Simulation summary

GaAlAg2As2I2(100) slab (C2), 9.2 Å thick; PBEsol; mean distance to the nearest neighbour: 2.495 Å; distance between the film's outermost nuclei: 8.154 Å; shortest distance between two atoms: 2.361 Å
ordered Sc0.8Ga0.2N(110) slab (C2/m), 8.9 Å thick; PBEsol; mean distance to the nearest neighbour: 2.043 Å; distance between the film's outermost nuclei: 7.947 Å; shortest distance between two atoms: 1.884 Å
Cs2KRbS6 (Cm), (010) surface, 7.6 Å film; PBEsol; mean distance to the nearest neighbour: 2.537 Å; distance between the film's outermost nuclei: 6.859 Å; shortest distance between two atoms: 2.058 Å
Ag (Fm-3m), (001) surface, 16.0 Å film; LDA; mean distance to the nearest neighbour: 2.813 Å; distance between the film's outermost nuclei: 13.92 Å; shortest distance between two atoms: 2.798 Å
ordered In0.5Ga0.5N(11-20) slab (P3m1), 10.1 Å thick; PBEsol; mean distance to the nearest neighbour: 1.959 Å; distance between the film's outermost nuclei: 8.755 Å; shortest distance between two atoms: 1.850 Å
ε-dititanium nitride(100) slab (P42/mnm), 7.4 Å thick; PBE; mean distance to the nearest neighbour: 2.045 Å; distance between the film's outermost nuclei: 6.348 Å; shortest distance between two atoms: 1.977 Å
BiNa, (110) slab, thickness ≈ 14 Å, indexed as {100} in the underlying cubic cell, K substituted for the outermost Na; PBEsol; mean distance to the nearest neighbour: 3.263 Å; height between the outermost atoms: 13.45 Å; distance from a replaced site to the nearest atom of the rest of the film: 3.539 Å
SnGeSiN4(010) slab (P21/m), 7.8 Å thick; PBEsol; mean distance to the nearest neighbour: 1.778 Å; distance between the film's outermost nuclei: 6.809 Å; shortest distance between two atoms: 1.628 Å
mackinawite (FeS) (P4/nmm), sheet, 3 layers; rVV10 (remark: doubtful); mean distance to the nearest neighbour: 2.184 Å; height between the outermost atoms: 12.56 Å; mean spacing of the layers: 5.047 Å
calcium monosilicide, (001) slab, thickness of about 8 Å, with substitution of the outermost Ca by Ba; PBEsol; mean distance to the nearest neighbour: 2.728 Å; height between the outermost atoms: 6.994 Å; distance from a replaced site to the nearest atom of the rest of the film: 3.196 Å
elemental rhodium, (0001) slab, thickness of about 11 Å, with substitution of the outermost Rh by Ru; PBEsol; mean distance to the nearest neighbour: 2.611 Å; height between the outermost atoms: 8.526 Å; distance from a replaced site to the nearest atom of the rest of the film: 2.592 Å
elemental bismuth, (11-20) slab, thickness of about 12 Å, with substitution of the outermost Bi by In; PBE; mean distance to the nearest neighbour: 3.097 Å; height between the outermost atoms: 8.603 Å; distance from a replaced site to the nearest atom of the rest of the film: 3.101 Å
rutile VO2 (P42/mnm), (100) surface, 9.1 Å film; r2SCAN; mean distance to the nearest neighbour: 1.836 Å; distance between the film's outermost nuclei: 8.760 Å; shortest distance between two atoms: 1.744 Å
Ru2GeSi (Pmn21), (100) surface, 8.9 Å film; PBEsol; mean distance to the nearest neighbour: 2.397 Å; distance between the film's outermost nuclei: 7.494 Å; shortest distance between two atoms: 2.315 Å
Ni2CoSi6(001) slab (Immm), 5.7 Å thick; PBEsol; mean distance to the nearest neighbour: 2.305 Å; distance between the film's outermost nuclei: 3.823 Å; shortest distance between two atoms: 2.300 Å
elemental iron(111) slab (Fm-3m), 15.7 Å thick; PBEsol (remark: doubtful); mean distance to the nearest neighbour: 2.370 Å; distance between the film's outermost nuclei: 13.62 Å; shortest distance between two atoms: 2.339 Å